Calculations on Na2PrDyO4 [I-4m2, No. 119] with r2SCAN meta-GGA (remark: 4f levels left out) yield a convex hull distance ΔE_hull of 12 meV/atom and a ρ of 5.84 g/cm³.
With r2SCAN meta-GGA, we obtain for Ca2AlNbO6 [P21/c] an energy separation ΔE to the next valence band of 0.00 eV.